First-principles data

Cu(111) under a methylated silica monolayer that faces it with 4 metal-bound oxygens per Si8O12 cell, a model of a low-k dielectric by RPBE+D4 (remark: not checked against measurements; an idealized interface; its dispersion energy is unsure) -> energy gained as the hydroxylated monolayer bonds to the metal and releases H2 (positive if favorable) 0.462 J/m²
Mo(110) under a methylated silica monolayer that faces it with 4 metal-bound oxygens per Si8O12 cell, a model of a low-k dielectric by RPA (remark: not checked against measurements; an idealized interface; sensitive to the k-points) -> energy gained as the hydroxylated monolayer bonds to the metal and releases H2 (positive if favorable) 0.989 J/m²
Rh(111) under a methylated silica monolayer that faces it with 2 metal-bound oxygens and 2 hydroxyl groups per Si8O12 cell, a model of a low-k dielectric by RPBE+D4 (remark: not checked against measurements; an idealized interface; its dispersion energy is unsure) -> energy gained as the hydroxylated monolayer bonds to the metal and releases H2 (positive if favorable) 0.572 J/m²